First-principles data

Ga(SO4)F (C2/c)
functional: r²SCAN
electron density-of-states effective mass: 0.51 mₑ
electron effective density of states (Nc) at 300 K: 9.2e+18 cm^-3
ΔE to next CB: 3.23 eV
hole mass: 2.5 mₑ
valence band DOS mass: 2.8 mₑ
effective DOS N_v (T = 300 K): 1.2e+20 cm^-3